We ran PBEsol on TiPtCu in No. 187 and found that its density of states within about 0.2 eV of the Fermi level is 0.953 states/eV per atom, its mean Fermi velocity is 4.099 10⁵ m/s, its shear modulus (Hill average) is 38.97 GPa, its Young's modulus (Hill average) is 109.7 GPa, its elastic constant C11 is 294.7 GPa and its elastic constant C12 is 222.4 GPa. We ran r²SCAN+rVV10 on ordered Al0.5In0.5S in No. 166 and found that its density of states within about 0.2 eV of the Fermi level is 0.065 states/eV per atom. We ran LDA on rutile-type osmium dioxide and found that its density of states within about 0.2 eV of the Fermi level is 0.527 states/eV per atom. When MgNiP in P-6m2 is calculated with GAM, the density of states within about 0.2 eV of the Fermi level is 0.435 states/eV per atom and the mean Fermi velocity is 6.733 10⁵ m/s.